Crystal, Functional, Remark, Result
antimonene on In2Se3-tet, r2SCAN+rVV10 with HSE06 band edges, this method failed a lab check: barrier for holes, VBM of In2Se3-tet relative to antimonene -0.553 eV
HfSSe on InSe, r2SCAN+rVV10 with HSE06 band edges, this method failed a lab check: barrier for holes, VBM of InSe relative to HfSSe -0.279 eV
MoSi2N4 on PtSSe, r2SCAN+rVV10 with HSE06 band edges, this method failed a lab check: barrier for holes, VBM of PtSSe relative to MoSi2N4 0.006 eV
MoSeTe on HfS2, r2SCAN+rVV10 with HSE06 band edges, "unreliable, as it has next to no gap; this method failed a lab check: barrier for holes", VBM of HfS2 relative to MoSeTe -1.743 eV
PtSeS/WSTe heterobilayer, r2SCAN+rVV10 with HSE06 band edges, "unreliable, as it has next to no gap; this method failed a lab check: barrier for holes", VBM of WSTe relative to PtSeS 1.613 eV
In2Se3-tet on GeS, r2SCAN+rVV10 with HSE06 band edges, this method failed a lab check: barrier for holes, VBM of GeS relative to In2Se3-tet 0.017 eV
HfNI/PtSe2 heterobilayer, r2SCAN+rVV10 with HSE06 band edges, this method failed a lab check: barrier for holes, VBM of PtSe2 relative to HfNI -0.557 eV
antimonene/TeO2 heterobilayer, r2SCAN+rVV10 with HSE06 band edges, this method failed a lab check: barrier for holes, VBM of TeO2 relative to antimonene -1.756 eV
WTe2/Mo0.25W0.75Te2 heterobilayer, r2SCAN+rVV10 with HSE06 band edges, this method failed a lab check: barrier for holes, VBM of Mo0.25W0.75Te2 relative to WTe2 -0.075 eV
Mo0.5W0.5Te2/In2Se3-oct heterobilayer, r2SCAN+rVV10 with HSE06 band edges, "unreliable, as it has next to no gap; this method failed a lab check: barrier for holes", VBM of In2Se3-oct relative to Mo0.5W0.5Te2 -1.695 eV
ZrNCl/Mo0.25W0.75Te2 heterobilayer, r2SCAN+rVV10 with HSE06 band edges, "unreliable, as it has next to no gap; this method failed a lab check: barrier for holes", VBM of Mo0.25W0.75Te2 relative to ZrNCl 2.643 eV
TeO2/WS2 heterobilayer, r2SCAN+rVV10 with HSE06 band edges, this method failed a lab check: barrier for holes, VBM of WS2 relative to TeO2 0.786 eV